When the neutral Sn_Si defect (site 9 of 9) in SnSi9 (Cm) (30-atom supercell, Si-rich conditions) is calculated with MACE-MPA-0 (machine-learned potential), the E_f is -0.22 eV.

When iron arsenide sulfide (P21/c) is calculated with HSE06, the calculated direct band gap is 1.757 eV. When FeAsS (P21/c) is measured, the band gap is 0.78 eV.

We ran AM05 on the Ba_Pb defect in β-plumbous fluoride (on 1 of 8 sublattice sites) (remark: doubtful: it includes the strain energy of another functional's geometry) and found that its energy of substitution is -4.54 eV.

We ran PBE on Li8HfO6 (R-3) and found that its volume is 9.0 Å³/atom.

We ran PBEsol+U on ZrTiN2 (R-3m) and found that its DOS near E_F (about ±0.4 eV) is 0.372 states/eV per atom.

When zinc-blende cadmium monoxide is calculated with r²SCAN+D3(BJ) (remark: doubtful: so small a gap may close between the k-points), the calculated band gap is 0.04 eV. In experiments on CdO (Fm-3m), the optical gap is 2.5 eV (direct).

When a neutral Se vacancy in W3MoS7Se (P3m1) (48-atom cell) is calculated with PBE+D3(BJ), the avg. 1NN radial relaxation around the defect (+ outward, − inward) is -0.049 Å and the maximum host-atom displacement Δr_max is 0.057 Å.

When Si6C4SnGe (P1) is calculated with MACE-MPA-0 (machine-learned potential), the formation energy is 0.22 eV atom⁻¹.